Crystal & Symmetry & System & Method & Remark & Result \\
\hline
Al7P6Sb & No. 8 & pressurized to 1 GPa & r2SCANh & - & calculated band gap E_g 1.28 eV \\
Al2B3N3Sb2 & No. 160 & - & LAK & - & density of states N(E) averaged over approximately E_F ± 0.2 eV 0.202 states/eV per atom \\
VNbNa2S4 & No. 187 & - & DFT-LDA & - & ΔE_f -1.48 eV atom⁻¹ \\
Ba2ScS4 & I4/mmm & - & r2SCAN meta-GGA & - & ΔE_f -2.10 eV atom⁻¹ \\
Fe2ZrSb & No. 194 & - & HSE12 & not the ground state & calculated band gap E_g 0.00 eV \\
ScNaAsH & No. 186 & in the unit cell of NaAlAsH & DD-RSH-CAM & - & calculated min. direct gap 2.779 eV \\
CrSO4 & No. 15 & - & DFT (PBEsol) & - & imaginary part of the refractive index at 193 nm 0.440 \\
CuMg7O8 & No. 123 & - & r2SCAN meta-GGA & - & C13 110.3 GPa; C33 302.2 GPa; C44 143.8 GPa; maximum spin magnetic moment on a single atom 0.641 μB; ν_VRH 0.213; longitudinal acoustic velocity (polycrystalline average) 9.078 km/s \\